Computed values

TASK predicts that a C vacancy near the interface of nitridated SiO2 with the polar faces of 4H-SiC (0.8 Å into the 4H-SiC from interface 2, the C face, (000-1), of 4H-SiC against nitrided SiO2, at a site bonded to 1 O + 3 Si) (remark: one site in one model; the defect moves or rebonds away from this site; the same calculation in HSE06 missed its lab check) has a thermodynamic charge-state transition energy (+2/0) measured from the valence band top of 4H-SiC of 0.56 eV.